Crystal, Space group, System, Functional, Result
Rb2CaCl2I2, I4/mmm, +1% isotropic strain within the (001) plane, DFT-r2SCAN, "softest optical mode frequency at q = 0 (negative if unstable) 32.74 cm^-1; relative permittivity εr (electronic contribution, averaged over directions) 2.762; orientationally averaged refractive index in the long-wavelength limit 1.662; birefringence (ne − no) 0.037"
ordered W0.5Mo0.5Rh, Pmmm, -, DFT-HSE06, softest optical mode frequency at q = 0 (negative if unstable) 115.6 cm^-1
YCoAl2, Cmcm, -, DFT-PBEsol, softest optical mode frequency at q = 0 (negative if unstable) 119.9 cm^-1
B2 RhAl, -, +1% isotropic strain within the (111) plane, DFT (LDA), softest optical mode frequency at q = 0 (negative if unstable) 277.3 cm^-1